First-principles data

1. K3Na3Pt3SbTe5 in P1, far pair: HSE06 (remark: doubtful: the reference from which the result counts may be unsound) pair interaction energy (negative = attractive) -0.017 eV
2. Ta3Sn in Pm-3n, Bi substituting for Sn, 25% Bi: HSE06 electronic DOS in a window of about ±0.4 eV centered on the Fermi energy 0.682 states/eV per atom
3. Mg2AgO6I in R3, neutral I-on-Mg antisite (site 1 of 2), 40-atom cell, from the pure elements: TM (remark: doubtful: it includes the strain energy of another functional's geometry) formation enthalpy 7.42 eV
4. MgPbS$_{2}$ in R-3m, No. 166, Al substituting for Pb (Al$_\text{Pb}$), 1 out of 16: r2SCAN computed largest energy gap near the Fermi level 1.243 eV, computed E$_{gap}$ (HOMO-LUMO) 0.000 eV
5. Ru$_{2}$PtCuAl$_{2}$(010) surface in Cmmm, No. 65, 12.6 Å thin film: PBEsol surface energy per unit area 2.54 J m⁻²
6. Zr$_{3}$S$_{2}$Se$_{3}$Te in Cm, No. 8: r2SCAN+D3(BJ) E$_{form}$ -1.58 eV/atom
7. ScZrZn$_{2}$, slab cut parallel to the (010) plane, approximately 14 Å thick, {110} in cubic notation: optB88-vdW electronic DOS in a window of about ±0.2 eV centered on the Fermi energy 0.920 states/eV per atom
8. Zr$_{4}$GeP$_{2}$ in P2$_{1}$/m, No. 11, neutral P monovacancy (V$_\text{P}$), 28 atoms per supercell: PBEsol electronic DOS in a window of about ±0.4 eV centered on the Fermi energy 0.564 states/eV per atom
9. KH$_{2}$MnPO$_{5}$ in Pmn2$_{1}$, No. 31: PET-OMat-S (machine-learned potential) (remark: not the ground state) volume 12.0 A^3/atom
10. CePtSi(100) surface in I4$_{1}$md, No. 109, 8.1 Å thin film: r2SCAN surface energy per unit area 1.56 J m⁻²
11. Mg$_{2}$LaPt$_{2}$ in I4/mmm, No. 139, Au substituting for Pt (Au$_\text{Pt}$), 1 out of 10: PBEsol substitution energy E$_{sub}$ 0.50 eV
12. ScAgSe$_{2}$ in P2$_{1}$2$_{1}$2$_{1}$, No. 19: r2SCAN+D3(BJ) computed smallest direct gap 1.139 eV
13. Ta$_{5}$Si$_{3}$ in Fmmm, No. 69, Au substituting for Ta (Au$_\text{Ta}$) (site 1 of 3), 1 out of 20: HSEsol electronic DOS in a window of about ±0.4 eV centered on the Fermi energy 0.314 states/eV per atom
14. MoIrSi in Pnma, No. 62, neutral Si monovacancy (V$_\text{Si}$), 24 atoms per supercell: LDA electronic DOS in a window of about ±0.4 eV centered on the Fermi energy 0.682 states/eV per atom
15. Ti$_{4}$TaAl$_{5}$(110) surface in P4/mmm, No. 123, 5.9 Å thin film: r2SCAN+SOC electronic DOS in a window of about ±0.2 eV centered on the Fermi energy 0.970 states/eV per atom
16. In$_{7}$AlAs$_{8}$ in I-4m2, No. 119, neutral antisite As on the In sublattice (As$_\text{In}$) (site 3 of 3), 32 atoms per supercell: HSE06 computed E$_{gap}$ (HOMO-LUMO) 0.000 eV